Compound & Symmetry & System & Functional & Remark & Result \\
\hline
amorphous In-Zn oxide (In:Zn = 1:3) & - & O atom (neighbours In at 2.06 Å (which has 6 O), In at 2.07 Å (6 O), In at 2.08 Å (6 O); 3.86 Å from the defect) at an O vacancy holding one H (charge -1; as H on metal; the missing O was bonded to 1 In and 3 Zn; nearest metals Zn at 1.9 Å, Zn at 2.1 Å, Zn at 2.1 Å, In at 2.2 Å and Zn at 3.1 Å) & LAK ΔSCF on r2SCAN geometries & not checked against measurements; a learned potential made the glass; it may ionize in a larger cell; metals trap two of the electrons, and in HSE06 such forms are almost never as stable as charge +1; without the cell's charged background, about 0.2 eV higher per unit of positive charge & O 1s chemical shift in binding energy, referenced to the average of all O sites in the defect-free film -0.50 eV \\
amorphous HfO2 on amorphous In3GaZn2O8 & - & O atom (bonded to 1 H at 0.96 Å, 1 Zn at 2.04 Å, 1 Hf at 2.16 Å and 1 In at 2.28 Å; bonded to the added H; 1.2 Å into the amorphous In3GaZn2O8 from the interface) at an O vacancy with added NH (charge +2; 0.4 Å into the amorphous In3GaZn2O8 from the interface) in a stack & HSE06 ΔSCF & atoms' shifts narrowly missed their lab check; one small model of the interface; includes a wider rearrangement of the stack; the passivant doesn't stay bonded at the defect; a lower structure may be missing & defect-induced shift in the O 1s binding energy of the same atom 2.38 eV \\
amorphous HfO2 on amorphous InGaZnO4 & - & added O atom (bonded to 1 O at 1.46 Å, 1 Hf at 2.10 Å and 1 Zn at 2.18 Å; 0.5 Å into the amorphous HfO2 from the interface) at interstitial O (charge 0; 0.5 Å into the amorphous HfO2 from the interface) in a stack & r2SCAN ΔSCF on HSE06 geometries & atoms' shifts narrowly missed their lab check; one small model of the interface & core-level shift (CLS) of O 1s from its mean binding energy inside the pristine (defect-free) amorphous HfO$_2$ 2.19 eV \\
amorphous oxide with a metal composition of In:Ga:Zn = 2:3:1 & - & O atom (neighbours Ga at 1.92 Å (which has 4 O), Ga at 2.15 Å (5 O), In at 2.17 Å (5 O), In at 2.26 Å (6 O)), sample 7, generated by quenching, no defect introduced & LAK ΔSCF on r2SCAN geometries & not checked against measurements; a learned potential made the glass & O 1s chemical shift in binding energy, referenced to the average of all O sites in the defect-free film 0.41 eV \\
non-crystalline In-Zn oxide of metal composition In:Zn = 2:1 & - & O atom (neighbours Zn at 2.01 Å (which has 4 O), In at 2.11 Å (5 O), In at 2.11 Å (6 O); 2.48 Å from the defect) at an O vacancy with one H 3.8 Å away (charge -1; as H on metal; the missing O was bonded to 3 In and 1 Zn; the metals nearest to the vacant site are Zn at 1.8 Å, In at 1.8 Å, In at 2.2 Å, Zn at 2.9 Å and In at 3.2 Å) & LAK ΔSCF on r2SCAN geometries & not checked against measurements; a learned potential made the glass; it may ionize in a larger cell; metals trap two of the electrons, and in HSE06 such forms are almost never as stable as charge +1; without the cell's charged background, about 0.2 eV higher per unit of positive charge & O 1s chemical shift in binding energy, referenced to the average of all O sites in the defect-free film -0.82 eV \\
zircon-type HfSiO$_4$ & - & (V$_{Hf}$ + Ti$_{Hf}$) complex, charge -2, atom: O with 1 O at 1.49 Å and 1 Si at 1.70 Å, 1.8 Å from the defect & HSE06 ΔSCF on r2SCAN geometries & such values missed their lab check & ΔBE(O 1s) vs. defect-free bulk 1.56 eV \\
SiO$_2$(101) (α-cristobalite, OSiMe3: 2.4 nm⁻², OH: 2.4 nm⁻²) & - & O atom (in O2S; bonded to S) of reacted SO2 (turned into CH3O2S (with CH3 from the slab, on Si)), adsorbate coverage of 0.61 per nm² & HSE06 ΔSCF on r2SCAN+rVV10 geometries & not checked against measurements; one of several forms of this termination; other products may be lower & O 1s BE shift (reference: O attached to S in SO$_2$ vapor) -3.85 eV \\
Si(001) with an overlayer of SiO$_2$ (model 3) & - & O atom (bonded to 2 Si at 1.62 to 1.64 Å with an angle of 144°; 4.1 Å from the defect's centre; 0.6 Å into the amorphous SiO2 from the interface) at a Si vacancy with added H (charge 0; spin moment 1 μB; 3.0 Å into the Si from the interface) in a stack & HSE06 ΔSCF & atoms' shifts narrowly missed their lab check; one small model of the interface; the mean of any spin-split line; atoms move off their sites & core-level shift (CLS) of O 1s from its mean binding energy inside the pristine (defect-free) amorphous SiO$_2$ -0.81 eV \\
monoclinic HfO$_2$ & P2$_1$/c & (Ti$_{Hf}$ + Mg$_{Hf}$) complex, charge -2, atom: O with 1 Ti at 1.80 Å, 1 Mg at 2.09 Å and 1 Hf at 2.14 Å, 1.8 Å from the defect & HSE06 ΔSCF on r2SCAN geometries & such values missed their lab check & O 1s XPS chemical shift vs. the equivalent site in the defect-free crystal -0.51 eV; O 1s BE shift referenced to the mean over O sites in the pristine host -0.77 eV \\
Si$_{0.75}$Ge$_{0.25}$(001) channel strained to Si with HfO$_2$/SiO$_2$ as gate dielectric & - & O atom (bonded to 2 Si at 1.60 to 1.64 Å with an angle of 143°; 5.0 Å from the defect's centre; 1.1 Å into the amorphous SiO2 from the Si0.75Ge0.25/SiO2 interface at the channel's upper face) at a Si vacancy with added 3 H (charge -1; 3.2 Å into the Si0.75Ge0.25 from the Si0.75Ge0.25/SiO2 interface at the channel's upper face) in a stack & r2SCAN ΔSCF on HSE06 geometries & atoms' shifts narrowly missed their lab check; one small model of the interface; the alloy is an ordered stand-in & O 1s core-level shift (CLS) referenced to the mean binding energy within the a-SiO$_2$ on the channel's upper side in the absence of the defect -0.76 eV \\
amorphous In$_2$O$_3$ (a-In$_2$O$_3$) & - & O atom (of a hydroxyl; neighbours In at 2.19 Å (which has 6 O), In at 2.27 Å (6 O), In at 2.29 Å (5 O); H at 0.973 Å; 0.97 Å from the defect) at interstitial H (charge -1; as a hydroxyl; nearest metals In at 2.6 Å, In at 2.7 Å, In at 2.7 Å, In at 2.9 Å and In at 3.5 Å) & r2SCAN ΔSCF & a learned potential made the glass; it may ionize in a larger cell; metals trap two of the electrons, and in HSE06 such forms are almost never as stable as charge +1; includes a lasting rearrangement of the glass; without the cell's charged background, about 0.2 eV higher per unit of positive charge & O 1s chemical shift in binding energy, referenced to the average of all O sites in the defect-free film 1.96 eV \\
non-crystalline Ga-Zn oxide of metal composition Ga:Zn = 5:1 & - & O atom (of a hydroxyl; neighbours Ga at 1.91 Å (which has 5 O), Ga at 1.91 Å (6 O); H at 0.971 Å; 0.97 Å from the defect) at interstitial H (charge +1; as a hydroxyl; nearest metals Ga at 2.3 Å, Ga at 2.4 Å, Ga at 2.7 Å, Ga at 2.9 Å and Ga at 3.1 Å) & r2SCAN ΔSCF & a learned potential made the glass; without the cell's charged background, about 0.2 eV higher per unit of positive charge & O 1s chemical shift in binding energy, referenced to the average of all O sites in the defect-free film 1.04 eV \\
amorphous In-Ga-Zn oxide (In:Ga:Zn = 5:1:6) & - & O atom (neighbours Zn at 1.90 Å (which has 3 O), Zn at 1.91 Å (3 O), Zn at 1.98 Å (5 O), In at 2.23 Å (5 O); 3.08 Å from the defect) at an O vacancy (charge +2; the missing O was bonded to 4 Zn; nearest metals Zn at 2.5 Å, Zn at 2.6 Å, Zn at 2.6 Å, Zn at 2.9 Å and Zn at 3.0 Å) & r2SCAN ΔSCF & not checked against measurements; a learned potential made the glass; without the cell's charged background, about 0.2 eV higher per unit of positive charge & O 1s chemical shift in binding energy, referenced to the average of all O sites in the defect-free film 0.61 eV \\
SiO2 on Si0.75Ge0.25(001) strained to Si & - & O atom (bonded to 2 Si at 1.62 to 1.71 Å with an angle of 167°; 3.8 Å from the defect's centre; 0.1 Å into the amorphous SiO2 from the interface) at a Si vacancy (charge -1; spin moment 1 μB; 3.4 Å into the Si0.75Ge0.25 from the interface) in a stack & r2SCAN ΔSCF on HSE06 geometries & atoms' shifts narrowly missed their lab check; one small model of the interface; the alloy is an ordered stand-in; the mean of any spin-split line; atoms move off their sites; a bond of the stack has broken; the defect has rebonded away from its first site & core-level shift (CLS) of O 1s from its mean binding energy inside the pristine (defect-free) amorphous SiO$_2$ -1.82 eV \\
amorphous HfO$_2$ film on amorphous InGaZn$_4$O$_7$ & - & O atom (bonded to 1 H at 1.00 Å and 2 Hf at 2.07 to 2.21 Å; bonded to the added H; 2.2 Å into the amorphous HfO2 from the interface) at an O vacancy with added 2 H (charge +4; 1.8 Å into the amorphous HfO2 from the interface) in a stack & r2SCAN ΔSCF on HSE06 geometries & atoms' shifts narrowly missed their lab check; one small model of the interface; includes a wider rearrangement of the stack; the passivant doesn't stay bonded at the defect & defect-induced shift in the O 1s binding energy of the same atom 2.30 eV \\
non-crystalline In-Zn oxide of metal composition In:Zn = 1:5 & - & O atom (neighbours Zn at 1.90 Å (which has 4 O), Zn at 1.96 Å (4 O), Zn at 1.98 Å (3 O), Zn at 2.01 Å (4 O); H at 2.27 Å; 2.27 Å from the defect) at interstitial H (charge -1; as H on metal; nearest metals Zn at 1.6 Å, Zn at 1.7 Å, Zn at 2.4 Å, Zn at 2.5 Å and In at 3.1 Å) & r2SCAN ΔSCF & not checked against measurements; a learned potential made the glass; usually not the lowest form at this charge; without the cell's charged background, about 0.2 eV higher per unit of positive charge & O 1s chemical shift in binding energy, referenced to the average of all O sites in the defect-free film 0.12 eV \\
amorphous In-Ga-Zn oxide (In:Ga:Zn = 3:1:1) & - & O atom (neighbours In at 2.05 Å (which has 6 O), In at 2.05 Å (6 O), In at 2.11 Å (6 O)), defect-free, quenched sample 7 & LAK ΔSCF on r2SCAN geometries & not checked against measurements; a learned potential made the glass & O 1s chemical shift in binding energy, referenced to the average of all O sites in the defect-free film -0.23 eV \\
amorphous ZrO$_2$ film on amorphous Al$_2$O$_3$ & - & O atom (bonded to 3 Zr at 2.06 to 2.29 Å; 3.2 Å from the defect's centre; 5.8 Å into the amorphous ZrO2 from the other interface) at an O vacancy (charge +1; spin moment 1 μB; 5.7 Å into the amorphous ZrO2 from the interface) in a stack & r2SCAN ΔSCF on HSE06 geometries & atoms' shifts narrowly missed their lab check; one small model of the interface; the mean of any spin-split line & core-level shift (CLS) of O 1s from its mean binding energy inside the pristine (defect-free) amorphous ZrO$_2$ -0.04 eV \\
m-ZrO$_2$ & - & (Sr$_{Zr}$ + Al$_{Zr}$) complex, charge -3, atom: O with 1 Al at 1.81 Å, 1 Zr at 2.02 Å and 1 Sr at 2.39 Å, 1.8 Å from the defect & HSE06 ΔSCF on r2SCAN geometries & such values missed their lab check & O 1s XPS chemical shift vs. the equivalent site in the defect-free crystal -1.33 eV; O 1s BE shift referenced to the mean over O sites in the pristine host -1.58 eV \\
amorphous In-Ga oxide (In:Ga = 1:2) & - & O atom (neighbours Ga at 1.82 Å (which has 3 O), Ga at 1.89 Å (5 O), In at 2.10 Å (6 O); 2.7 Å from the defect) at an O vacancy (charge 0; the missing O was bonded to 3 Ga; nearest metals Ga at 1.4 Å, Ga at 1.6 Å, Ga at 2.3 Å, In at 3.2 Å and In at 3.7 Å) & LAK ΔSCF on r2SCAN geometries & not checked against measurements; a learned potential made the glass; includes a lasting rearrangement of the glass & O 1s chemical shift in binding energy, referenced to the average of all O sites in the defect-free film -0.92 eV \\
4H-SiC(0001)/Al$_2$O$_3$ interface structure & - & O atom (bonded to 2 Al at 1.71 to 1.77 Å with an angle of 111°; 4.7 Å from the defect's centre; 3.1 Å into the amorphous Al2O3 from the interface at the Si face (0001) of 4H-SiC) at interstitial H (charge -1; 2.9 Å into the amorphous Al2O3 from the interface at the Si face (0001) of 4H-SiC) in a stack & HSE06 ΔSCF & atoms' shifts narrowly missed their lab check; one small model of the interface; includes a wider rearrangement of the stack & core-level shift (CLS) of O 1s from its mean binding energy inside the pristine (defect-free) amorphous Al$_2$O$_3$ -2.13 eV \\
non-crystalline In-Zn oxide of metal composition In:Zn = 1:1 & - & O atom (neighbours Zn at 1.90 Å (which has 4 O), Zn at 1.99 Å (5 O), In at 2.03 Å (4 O); 3.15 Å from the defect) at an O vacancy holding one H (charge +1; as H on metal; the missing O was bonded to 1 In and 2 Zn; nearest metals Zn at 1.8 Å, Zn at 1.9 Å, In at 2.4 Å, In at 3.4 Å and Zn at 3.5 Å) & HSE06 ΔSCF on r2SCAN geometries & not checked against measurements; a learned potential made the glass; without the cell's charged background, about 0.2 eV higher per unit of positive charge & O 1s chemical shift in binding energy, referenced to the average of all O sites in the defect-free film -0.08 eV \\
amorphous In-Zn oxide (In:Zn = 1:2) & - & O atom (neighbours Zn at 2.02 Å (which has 4 O), In at 2.12 Å (5 O), Zn at 2.16 Å (5 O), In at 2.19 Å (4 O); 2.85 Å from the defect) at an O vacancy (charge 0; the missing O was bonded to 2 In and 1 Zn; nearest metals Zn at 1.6 Å, In at 1.7 Å, In at 1.8 Å, In at 3.3 Å and Zn at 3.6 Å) & LAK ΔSCF on r2SCAN geometries & not checked against measurements; a learned potential made the glass & O 1s chemical shift in binding energy, referenced to the average of all O sites in the defect-free film 0.27 eV \\
non-crystalline Ga-Zn oxide of metal composition Ga:Zn = 1:1 & - & O atom (neighbours Ga at 1.87 Å (which has 5 O), Zn at 1.93 Å (4 O), Zn at 2.00 Å (3 O); 3.2 Å from the defect) at an O vacancy (charge 0; the missing O was bonded to 1 Ga and 3 Zn; nearest metals Zn at 1.6 Å, Zn at 1.6 Å, Zn at 1.9 Å, Ga at 2.2 Å and Ga at 3.2 Å) & r2SCAN ΔSCF & not checked against measurements; a learned potential made the glass & O 1s chemical shift in binding energy, referenced to the average of all O sites in the defect-free film -0.56 eV \\
non-crystalline Ga-Zn oxide of metal composition Ga:Zn = 1:5 & - & O atom (neighbours Zn at 1.93 Å (which has 4 O), Zn at 1.98 Å (4 O), Zn at 1.99 Å (3 O), Zn at 2.23 Å (4 O); 3.94 Å from the defect) at an O vacancy (charge +2; the missing O was bonded to 4 Zn; nearest metals Zn at 2.0 Å, Zn at 2.2 Å, Zn at 2.6 Å, Zn at 2.9 Å and Zn at 3.3 Å) & r2SCAN ΔSCF & not checked against measurements; a learned potential made the glass; without the cell's charged background, about 0.2 eV higher per unit of positive charge & O 1s chemical shift in binding energy, referenced to the average of all O sites in the defect-free film 0.37 eV \\
W(001)/o-Hf$_{0.5}$Zr$_{0.5}$O$_2$/W(001) capacitor & - & O atom (bonded to 2 W at 2.05 to 2.18 Å and 2 Hf at 2.14 to 2.21 Å; 3.9 Å from the defect's centre; 1.6 Å into the orthorhombic Hf0.5Zr0.5O2 from the electrode's outer plane that the polarization points towards) at F on O's site (2.1 Å into the orthorhombic Hf0.5Zr0.5O2 from the electrode's outer plane that the polarization points towards) in a stack & LAK ΔSCF on r2SCAN geometries & atoms' shifts narrowly missed their lab check; one small model of the interface & defect-induced shift in the O 1s binding energy of the same atom 0.09 eV \\
amorphous Al$_2$O$_3$ film on amorphous SiO$_2$ & - & O atom (bonded to 3 Al at 1.81 to 1.88 Å; 1.8 Å from the defect's centre; 3.6 Å into the amorphous Al2O3 from the interface) at an O vacancy (charge +2; 5.2 Å into the amorphous Al2O3 from the interface) in a stack & PBEsol ΔSCF on HSE06 geometries & atoms' shifts narrowly missed their lab check; one small model of the interface; includes a wider rearrangement of the stack & defect-induced shift in the O 1s binding energy of the same atom 0.88 eV; O 1s core-level shift in the initial-state approximation, with respect to the same atom in the absence of the defect 1.08 eV; O 1s ΔBE, final-state part (with defect minus without, same atom) -0.20 eV \\
amorphous In-Ga oxide (In:Ga = 1:5) & - & O atom (neighbours Ga at 1.85 Å (which has 4 O), Ga at 1.89 Å (4 O), In at 2.13 Å (5 O); 2.38 Å from the defect) at an O vacancy (charge +2; the missing O was bonded to 1 In and 2 Ga; nearest metals Ga at 1.9 Å, In at 2.2 Å, Ga at 2.3 Å, Ga at 3.2 Å and Ga at 3.3 Å) & LAK ΔSCF on r2SCAN geometries & not checked against measurements; a learned potential made the glass; without the cell's charged background, about 0.2 eV higher per unit of positive charge & O 1s chemical shift in binding energy, referenced to the average of all O sites in the defect-free film 0.52 eV \\
amorphous oxide with a metal composition of In:Ga:Zn = 10:1:1 & - & O atom (neighbours In at 2.11 Å (which has 5 O), In at 2.20 Å (5 O), In at 2.21 Å (5 O), In at 2.30 Å (4 O); 2.7 Å from the defect) at an O vacancy (charge 0; the missing O was bonded to 4 In; nearest metals In at 1.5 Å, In at 1.9 Å, In at 2.4 Å, In at 2.6 Å and In at 3.7 Å) & LAK ΔSCF on r2SCAN geometries & not checked against measurements; a learned potential made the glass; includes a lasting rearrangement of the glass & O 1s chemical shift in binding energy, referenced to the average of all O sites in the defect-free film 0.02 eV \\
amorphous ZrO$_2$ film on amorphous SiO$_2$ & - & O atom (bonded to 1 Si at 1.63 Å and 2 Zr at 2.12 to 2.19 Å; 5.0 Å from the defect's centre; 0.1 Å into the amorphous ZrO2 from the interface) at an O vacancy (charge 0; 2.8 Å into the amorphous ZrO2 from the interface) in a stack & HSE06 ΔSCF & atoms' shifts narrowly missed their lab check; one small model of the interface; includes a wider rearrangement of the stack; atoms move off their sites & defect-induced shift in the O 1s binding energy of the same atom 0.59 eV \\
non-crystalline In-Ga oxide of metal composition In:Ga = 3:1 & - & O atom (neighbours Ga at 1.85 Å (which has 4 O), In at 2.16 Å (5 O), In at 2.24 Å (3 O); 3.08 Å from the defect) at an O vacancy (charge 0; the missing O was bonded to 3 In; nearest metals In at 1.6 Å, In at 2.2 Å, In at 2.6 Å, In at 2.8 Å and Ga at 3.0 Å) & HSE06 ΔSCF on r2SCAN geometries & not checked against measurements; a learned potential made the glass & O 1s chemical shift in binding energy, referenced to the average of all O sites in the defect-free film 0.15 eV \\
alpha-Al$_2$O$_3$ & - & (O$_{i}$ + La$_{Al}$) complex, charge 0, atom: O with 3 Al at 1.83 to 1.96 Å and 1 La at 2.51 Å, 2.5 Å from the defect & HSE06 ΔSCF on r2SCAN geometries & such values missed their lab check & ΔBE(O 1s) vs. defect-free bulk -0.74 eV \\